Crystal	Symmetry	System	Functional	Remark	Result	experiment
Ti<sub>2</sub>InN	R3m, #160	-1.5% (11-20) biaxial strain	LDA	-	average DOS within approximately ±0.2 eV of the Fermi level 0.580 states/eV per atom; ⟨v<sub>F</sub>⟩ 2.620 10⁵ m/s	-
Rh<sub>2</sub>Al<sub>2</sub>Sn	P-3m1, #164	using the Rh<sub>2</sub>In<sub>2</sub>Sn cell parameters	PET-OMAD-S (machine-learned potential)	-	isotropic shear modulus μ (Hill approximation) 36.21 GPa; Young's modulus E in the Hill approximation 94.23 GPa; elastic stiffness coefficient c<sub>11</sub> 134.9 GPa; elastic stiffness coefficient c<sub>12</sub> 57.17 GPa; elastic stiffness coefficient c<sub>13</sub> 59.00 GPa; elastic stiffness coefficient c<sub>33</sub> 98.48 GPa	-
Li3GaN2	Ia-3	-3% biaxial strain in the (110) plane	WC	-	m<sub>e</sub>* 0.37 m0	-
Al<sub>3</sub>B<sub>4</sub>N<sub>5</sub>As<sub>2</sub>	Imm2, #44	-	AM05	-	computed bandgap 0.00 eV	-
Ni<sub>5</sub>Sn	R32, #155	non-spin-polarized	TM	-	average DOS within approximately ±0.4 eV of the Fermi level 1.516 states/eV per atom	-
ScInO<sub>3</sub>	Pmn2<sub>1</sub>, #31	using the YScO<sub>3</sub> cell parameters	HSE06	-	computed lowest direct bandgap 3.574 eV	-
Co<sub>2</sub>Ni<sub>3</sub>Pd<sub>3</sub>	P2/m, #10	-1% strain applied along the [010] axis	r²SCAN	-	average DOS within approximately ±0.2 eV of the Fermi level 0.961 states/eV per atom; spin polarisation near the Fermi level -73.25 %; largest atomic spin magnetic moment 2.035 Bohr magnetons	-
CrIr<sub>4</sub>Rh<sub>2</sub>Pd	P-4m2, #115	-	r²SCAN	-	net spin moment 0.05 μB/atom	-
Co<sub>2</sub>PtPd	P4/nmm, #129	-	LDA	without LO-TO splitting	highest phonon wavenumber at q = 0 (without LO–TO splitting) 288 cm⁻¹	-
Ba<sub>2</sub>MgF<sub>6</sub>	I4/mmm, #139	[001]–[100] shear strain: +2.25%	HSE06	-	average nearest-neighbor distance 2.239 Å; min. Ba–1NN distance 2.581 Å; d<sub>max</sub> from Ba to its first coordination shell 3.271 Å	-
Sn4Ge4SeSTe6	Pm	+2% biaxial strain in the (001) plane, other dimensions held	PBEsol	-	computed bandgap 0.18 eV	-
CdHfN<sub>2</sub>	I4<sub>1</sub>/amd, #141	-	LAK	-	m<sub>e</sub>* 0.24 m0	-
Ti<sub>2</sub>Cr<sub>3</sub>	I4/mmm, #139	-	r²SCAN	-	mean atomic volume 13.3 Å³ per atom	-
ordered K0.25Rb0.75LiTe	I4mm	-1.5% biaxial strain in the (001) plane	HSE06	-	out-of-plane strain ε<sub>⊥</sub> for the (001) orientation 1.417 %	-
IrCu6	R-3m	+1% uniaxial strain along [0001], other dimensions held	r²SCAN	-	average nearest-neighbor distance 2.449 Å; min. Ir–1NN distance 2.532 Å; d<sub>max</sub> from Ir to its first coordination shell 2.863 Å	-
Zr<sub>2</sub>CoNiSi<sub>2</sub>	C2/m, #12	+0.75% strain applied along the [100] axis	PBEsol	-	average DOS within approximately ±0.2 eV of the Fermi level 0.579 states/eV per atom; strain energy E<sub>s</sub> 0.772 meV per atom; uniaxial stress σ (positive in tension) 2.084 GPa	-
Ti2TaNbCo12	P4/mmm	-1.6% uniaxial strain along [100]	r²SCAN	-	mean atomic volume 11.3 Å³ per atom	-
Li3TaO4	I-43m	-	SevenNet-0 (machine-learned potential)	-	isotropic shear modulus μ (Hill approximation) 53.13 GPa; Young's modulus E in the Hill approximation 134.9 GPa; elastic stiffness coefficient c<sub>11</sub> 143.1 GPa; elastic stiffness coefficient c<sub>12</sub> 74.96 GPa; elastic stiffness coefficient c<sub>44</sub> 71.57 GPa; Poisson's ratio (Voigt–Reuss–Hill average) 0.270	-
LaTiNO<sub>2</sub>	I2<sub>1</sub>2<sub>1</sub>2<sub>1</sub>, #24	+1% (001) biaxial strain	PBEsol	-	strain energy E<sub>s</sub> 2.809 meV per atom; mean in-plane stress σ<sub>∥</sub> (positive = tensile) 3.911 GPa	-
alpha-Ta<sub>2</sub>C	-	-	OFR2	-	E<sub>form</sub> -0.68 eV atom⁻¹	formation enthalpy -210 kJ/mol (298.15 K)
Lu<sub>2</sub>SiSe	R-3m, #166	-	PBEsol	-	E<sub>form</sub> -1.24 eV atom⁻¹	-
C5H4N2O3Se2	P-1	on the lattice of C5H4N2O3S2	r2SCAN+D3(BJ)	-	average nearest-neighbor distance 1.249 Å; mean bond length between the Se site and its 2 nearest neighbours 1.893 Å	-
L12 Mn<sub>3</sub>Ge	Pm-3m, #221	+1.6% (111) biaxial strain	LDA	-	net spin moment 1.73 μB/atom	unstrained Mn3Ge (D0_22, I4/mmm): saturation moment per atom 0.23 μB (298 K, composition Mn3.4Ge)
Ru<sub>2</sub>Ir<sub>3</sub>Co	Amm2, #38	-2% strain applied along the [100] axis	PBEsol	-	average DOS within approximately ±0.2 eV of the Fermi level 1.036 states/eV per atom; spin polarisation near the Fermi level 0.99 %; largest atomic spin magnetic moment 0.786 Bohr magnetons; strain energy E<sub>s</sub> 9.349 meV per atom; uniaxial stress σ (positive in tension) -11.29 GPa	-